Task: estimate the r2SCAN+rVV10 result for a Ga2SSe(10-17) slab [#160] (remark: may be polar).
Answer: E_surf 0.68 J/m²

Task: estimate the r2SCAN result for a GePt4(3 2 1) slab [#87] (remark: perhaps lowered by a distortion).
Answer: E_surf 1.12 J/m²

Q: What does r2SCAN+rVV10 give for the (001) surface of CuIn2AsTe2 [I-4m2]?
A: The E_surf is 0.41 J/m².

Task: estimate the r2SCAN+rVV10 result for the (111) surface of MnWSb7(BF4)7F36 [Cmm2].
Answer: E_surf 0.14 J/m²

Q: What does r2SCAN+rVV10 give for a (1 0 1) slab of vanadium dioxide fluoride (VO2F) [#13]?
A: The E_surf is 0.20 J/m².

Task: estimate the r2SCAN result for a C2Pt4Ti3(0001) slab [#166].
Answer: E_surf 1.42 J/m²

Task: estimate the r2SCAN result for a MoNaO3(1 0 0) slab [#204].
Answer: E_surf 1.07 J/m²

Task: estimate the r2SCAN result for a B4O8Th(1 1 -2) slab [#12].
Answer: E_surf 0.80 J/m²

Q: What does r2SCAN+rVV10 give for an As7In8PS32(0 0 1) slab [#81]?
A: The E_surf is 0.42 J/m².

Task: estimate the r2SCAN+rVV10 result for an AlCuMg3Te5(11-20) slab [#156].
Answer: E_surf 0.48 J/m²

Q: What does r2SCAN give for a Bi4Pd3(0 0 1) slab [#12]?
A: The E_surf is 0.55 J/m².

Q: What does r2SCAN give for an Al3GaOs2(1 0 0) slab [#5]?
A: The E_surf is 2.23 J/m².